| Formula | Space group | Method | Volume per atom [Å³ per atom] |
|---|---|---|---|
| cubic Ti3Si | No. 225 | MACE-MPA-0 (machine-learned potential) | 15.1 |